First-principles data

- AlGaIn2Sc8 in #44: MS-PBEl formation energy -0.42 eV atom⁻¹
- Ca6OSSi2 in #12: r2SCAN formation energy -1.36 eV atom⁻¹
- CuGaPt2 in #47: LDA (remark: doubtful: it includes the strain energy of another functional's geometry) formation energy -0.45 eV atom⁻¹
- ZrWS3Se in P3m1: SCAN+rVV10 formation energy -1.05 eV atom⁻¹
- AlHg3La in #107: LDA formation energy -0.49 eV atom⁻¹
- In4AlAs4Sb in R3m: PBEsol formation energy -0.18 eV atom⁻¹
- Cu4HfY in #123: r2SCAN formation energy -0.13 eV atom⁻¹
- Cr2Pt4NiPd in I4/mmm: r²SCAN+rVV10 formation energy -0.27 eV atom⁻¹